r2SCAN gives F6 Ra1 Sr2 [I4/mmm] a minimum Sr–F interatomic distance of 2.54 Å and a minimum Ra–F interatomic distance of 2.71 Å. r2SCAN predicts that Ba2 In3 Sn1 [Cm] has an In–In nearest-neighbor distance of 2.95 Å, a minimum In–Sn interatomic distance of 3.01 Å, a minimum Ba–In interatomic distance of 3.57 Å and a minimum Ba–Sn interatomic distance of 3.58 Å. r2SCAN predicts that Pd1 Pt4 Si3 Y2 [P-4m2] has a minimum Pt–Si interatomic distance of 2.29 Å, a minimum Pd–Pt interatomic distance of 2.59 Å and a minimum Y–Pt interatomic distance of 3.07 Å. r²SCAN+rVV10 predicts that Cl8 Ga2 Pa1 [C2/m] has a minimum Ga–Cl interatomic distance of 2.15 Å and a minimum Pa–Cl interatomic distance of 2.56 Å. r²SCAN+U predicts that LaZn3Ti4O12 [Im-3] has a minimum Ti–O interatomic distance of 1.98 Å, a minimum Zn–O interatomic distance of 2.03 Å and a minimum La–O interatomic distance of 2.64 Å. r²SCAN+U gives Ce2I3Cl2 [C2/m] a minimum Ce–Cl interatomic distance of 2.91 Å and a minimum Ce–I interatomic distance of 3.30 Å. r²SCAN+rVV10 predicts that Ag1 In1 Po1 Se1 [I212121] has a minimum Ag–Se interatomic distance of 2.62 Å, a minimum In–Se interatomic distance of 2.64 Å and a minimum In–Po interatomic distance of 2.86 Å. r2SCAN gives Al4 La2 Pd3 Pt1 [P-4m2] a minimum Pd–Al interatomic distance of 2.52 Å, a minimum Pt–Al interatomic distance of 2.52 Å and a minimum La–Pd interatomic distance of 3.34 Å.